First-principles data

CoLaGe2 (Cmcm) (element: Co) was studied in r2SCAN, with a core hole, where its mean Co 2p3/2 binding energy with a core hole equals 777.76 eV and its range of the Co 2p3/2 binding energies over the sites equals 0.00 eV.